* InK2SbI6 in R3: r2SCAN meta-GGA electron effective mass 0.27 m_e
* Cr3C2 in Cmcm, -1.2% uniaxial strain along [010]: MACE-MPA-0 (machine-learned potential) energy relative to the unstrained cell 1.144 meV/atom, uniaxial stress, positive in tension -3.551 GPa
* VTe2 in P63mc, +1.5% biaxial strain in the (0001) plane: rev-vdW-DF2 (remark: doubtful) magnetic moment 0.29 μB/atom
* SnPb4S2Se3 in R-3m: r2SCAN+rVV10 (remark: doubtful) electron effective mass 0.13 m_e